Simulation summary

1. zinc-blende silicon carbide, hafnium substituting for carbon ($\mathrm{Hf_{C}}$), charge state +2, Hf relaxed off-center, resembling an interstitial–vacancy pair: r²SCAN displacement of Hf from the lattice site 1.33 Å